Computed values

rhombohedral FePdF6 (iron palladium fluoride) in R-3, rhombohedral by DFT (PBEsol) → V/N 12.9 A^3/atom
cubic Mn-Ni-Li compound MnNi2Li in Fm-3m, cubic by DFT (r2SCAN) → bulk modulus 115 GPa
monoclinic Ta-Nb compound TaNb10 in C2/m, monoclinic by PET-OMat-S (machine-learned potential) (remark: without LO-TO splitting) → highest optical phonon frequency at Γ 202 1/cm
orthorhombic Fe-Co-Ni compound FeCoNi in Amm2, orthorhombic by DFT (PBEsol) → crystal density 9.020 g cm⁻³, mean NN distance 2.448 Å, lattice parameter a 3.490 Å, lattice constant b 3.486 Å, c-axis length 10.50 Å, average Co-site bond length (12 nearest neighbors) 2.467 Å
tetragonal Ti-Cu-Al compound Ti3Cu2Al in P4/mmm, tetragonal by DFT (PBEsol) → bulk modulus 134 GPa
Cr3Ni in Cmmm by SevenNet-0 (machine-learned potential) (remark: doubtful: it relaxed to a cell whose proportions differ from the given one's by over 8%; without LO-TO splitting) → highest optical phonon frequency at Γ 317 1/cm
monoclinic Ag2VGaO4 (silver vanadium gallium oxide) in C2/m, monoclinic by DFT (PBEsol) → V/N 11.8 A^3/atom
trigonal Pt-Co-Ni compound Pt2Co5Ni3 in P3m1, trigonal, 20 GPa by DFT (PBEsol) → V/N 10.8 A^3/atom
tetragonal Fe-Pd-Ni compound FePd4Ni4 in I4/mmm, tetragonal, (110) in-plane biaxial strain of -1.5% by EAM (force field) → strain energy 2.559 meV per atom, mean biaxial stress (tension positive) -2.214 GPa
orthorhombic Cu2SnTe3 (copper tin telluride) in Cmc2_1, orthorhombic, (001) in-plane biaxial strain of +2% by hybrid DFT (HSE06) (remark: doubtful) → calculated band-gap energy 0.35 eV
cubic Cu3NiTe4 (copper nickel telluride) in P-43m, cubic by hybrid DFT (HSE06) → V/N 24.4 A^3/atom
rhombohedral double perovskite Ba2BiSbO6 by vdW-DF2 → calculated minimum direct energy gap 2.299 eV
rhombohedral Pb2Zn2SSe3 in R3m, rhombohedral by hybrid DFT (HSE06) → calculated band-gap energy 1.02 eV
Ba3Lu2Se6 in I4/mmm by DFT (r2SCAN) → crystal density 5.630 g cm⁻³, mean NN distance 2.815 Å, lattice parameter a 5.294 Å, c-axis length 26.01 Å, average Se-site bond length (first coordination sphere) 2.686 Å
trigonal Li2Ti7Nb6O30 (lithium titanium niobium oxide) in P3, trigonal, ε_[1-100] = -3%, uniaxial by PET-OMat-S+D3(BJ) (machine-learned potential) → strain energy 4.707 meV per atom, uniaxial stress σ (positive in tension) -4.304 GPa
YGe3 in Cmcm, at 2 GPa by hybrid DFT (HSE06) → bulk modulus 89 GPa
orthorhombic Hf-Cr-In compound Hf3Cr2In3 in Immm, orthorhombic by MACE-MPA-0 (machine-learned potential) (remark: not the ground state; doubtful: it relaxed to a cell whose proportions differ from the given one's by over 8%) → lowest zone-centre optic mode frequency (negative when imaginary) 83.03 1/cm
CaFeOTe in P21/m by DFT (r2SCAN) → calculated band-gap energy 1.38 eV
Ni5AuIn2 in I4/mmm, on the lattice of CoNi5In2 by DFT (PBEsol) → shear sound speed (polycrystalline) 2.623 km s⁻¹, Debye temperature from elastic wave velocities 377.9 K
monoclinic NiNa2CuO4 (nickel sodium copper oxide) in P2/m, monoclinic by DFT (r2SCAN) (remark: doubtful: two programs disagree under PBEsol) → magnetic moment per atom 0.36 μ_B/atom
rhombohedral Ca2AuO2Cl in R-3m, rhombohedral, (0001) in-plane biaxial strain of -2% by DFT (r2SCAN) → calculated minimum direct energy gap 3.386 eV
Bi3S3O2 in I4/mmm, at 1 GPa by HSE06+D3 → volume strain εV -1.398 %
C9H9ClN2O2 in P-1, +1.6% biaxial strain in the (001) plane by OFR2 → calculated band-gap energy 2.42 eV
tetragonal AgCuAlInSe4 in I-4, tetragonal by DFT (PBEsol) → C44 27.24 GPa, isotropic Poisson ratio (VRH) 0.357, longitudinal wave velocity of the polycrystalline aggregate 4.073 km s⁻¹, shear sound speed (polycrystalline) 1.919 km s⁻¹, Debye temperature from elastic wave velocities 222.6 K